Calculated properties

orthorhombic CuZnO(AsO$_4$) in Pnnm, #58 | DFT-r2SCAN | energy separation between the two highest valence bands: 0.06 eV
CdSe in R3m | r²SCAN+rVV10 | energy separation between the two highest valence bands: 0.00 eV
monoclinic SrBiCuOSe$_2$ in P2$_1$/m, #11 | DFT-r2SCAN | energy separation between the two highest valence bands: 0.01 eV
monoclinic Na$_2$B$_2$S$_7$ in C2/c, #15 | DFT-r2SCAN | energy separation between the two highest valence bands: 0.11 eV
orthorhombic Sr$_3$PbSe$_4$ in Pmmm, #47 | r²SCAN+rVV10 | energy separation between the two highest valence bands: 0.69 eV
Cs2BaNb2O7 in C2/m | DFT-r2SCAN | energy separation between the two highest valence bands: 0.00 eV
rhombohedral BaIn$_2$As$_2$O$_7$ in R32, #155 | DFT-r2SCAN | energy separation between the two highest valence bands: 0.00 eV
chalcopyrite In$_{0.5}$Ga$_{0.5}$P | DFT-r2SCAN | energy separation between the two highest valence bands: 0.00 eV
orthorhombic SrCeAg$_2$F$_8$ in Pmmm, #47 | DFT-r2SCAN | energy separation between the two highest valence bands: 0.13 eV
SrNbO2N in Ima2 | DFT-r2SCAN | energy separation between the two highest valence bands: 0.80 eV
orthorhombic Cs$_2$PtBr$_3$Cl in Amm2, #38 | r²SCAN+rVV10 | energy separation between the two highest valence bands: 0.00 eV
monoclinic MgTeO$_4$ in P2$_1$/c, #14 | DFT-r2SCAN | energy separation between the two highest valence bands: 0.23 eV